{"formula": "Ta-W compound Ta5W", "sg": "Cmmm", "case": "(010) facet, t_film = 13.8 Å", "xc": "r2SCAN+SOC", "theoretical band gap [eV]": 0.00}
{"formula": "yttrium nitride (Y3N2)", "sg": "R-3m", "case": "(11-20) facet, t_film = 3.5 Å", "xc": "r2SCAN+SOC", "work function [eV]": 2.97}
{"formula": "tantalum tungsten molybdenum selenide (TaW2MoSe8)", "sg": "Cm", "case": "substitutional tellurium impurity at the selenium site (site 8 of 8), dopant: Te, 12.5%", "xc": "DFT (LDA)", "density of states within about 0.4 eV of the Fermi level [states/eV per atom]": 0.298}
{"formula": "Hf-V-Ag compound Hf5VAg4", "sg": "Cmmm", "xc": "DFT-r2SCAN", "magnetic moment [μB per atom]": 0.01}
{"formula": "scandium iridium cobalt boride (ScIrCoB2)", "sg": "I-4m2", "xc": "DFT-HSE06", "density of states within about 0.4 eV of the Fermi level [states/eV per atom]": 0.305}
{"formula": "Ti-Nb-Mo-Al compound TiNb2Mo4Al", "sg": "R-3m", "case": "(10-10) facet, t_film = 5.2 Å", "xc": "DFT-r2SCAN", "surface energy [J/m²]": 2.67}
{"formula": "In2GaSb3", "sg": "C2/m", "case": "(001) surface, 16.8 Å film", "xc": "v2-sregTM", "work function [eV]": 4.40}
{"formula": "zirconium tantalum aluminum carbide (ZrTa5Al2C4)", "sg": "P-3m1", "case": "substitutional vanadium impurity at the tantalum site (site 3 of 3), substituted fraction x = 1/20", "xc": "DFT-PBEsol", "density of states within about 0.4 eV of the Fermi level [states/eV per atom]": 0.283}
{"formula": "mercury molybdenum oxide (Hg2Mo2O7)", "sg": "P-1", "xc": "DD-r2SCANH", "theoretical widest gap near the Fermi level [eV]": 3.979, "theoretical gap between filled and empty levels [eV]": 3.979}
{"formula": "InSnS2Br", "sg": "P2_1/m", "xc": "DFT (LDA)", "remark": "doubtful: it includes the strain energy of another functional's geometry", "formation energy [eV per atom]": -0.71}
{"formula": "Ba-Mg-Ga compound BaMg3Ga2", "sg": "P-1", "case": "neutral barium vacancy, 36-atom supercell", "xc": "DFT-HSE06", "density of states within about 0.4 eV of the Fermi level [states/eV per atom]": 0.432}
{"formula": "In3Al2N4As", "sg": "R3m", "case": "(11-20) surface, 7.0 Å film", "xc": "r2SCAN+SOC", "remark": "doubtful: it includes the strain energy of another functional's geometry", "surface energy [J/m²]": 0.97}
{"formula": "PtSiS3", "sg": "C2/m", "xc": "rev-vdW-DF2", "onset of strong absorption (10 per μm) [eV]": 2.266, "reflectance at 589 nm [%]": 31.77, "refractive index at 589 nm": 3.559, "extinction coefficient at 589 nm": 0.280, "refractive index at 193 nm": 2.163, "extinction coefficient at 193 nm": 1.940}
{"formula": "lithium lanthanum iron oxide (LiLa2FeO6)", "sg": "R-3", "case": "substitutional rhenium impurity at the iron site, substituted fraction x = 1/4", "xc": "r2SCAN+rVV10", "remark": "not the ground state", "net spin moment of the cell [μB]": 7, "largest spin moment on one atom [μB]": 1.984}
{"formula": "Pd-Cu-Ag-Au compound PdCuAgAu5", "sg": "C2/c", "xc": "DFT-r2SCAN", "remark": "doubtful", "density of states within about 0.4 eV of the Fermi level [states/eV per atom]": 0.324}
{"formula": "Mo-Cr compound Mo4Cr3", "sg": "I4/mmm", "xc": "DFT-PBEsol", "elastic constant C33 [GPa]": 478.3, "elastic constant C44 [GPa]": 88.75, "Poisson's ratio (Hill average)": 0.321, "longitudinal speed of sound in a polycrystal [km/s]": 6.701, "transverse speed of sound in a polycrystal [km/s]": 3.438, "elastic Debye temperature [K]": 479.9}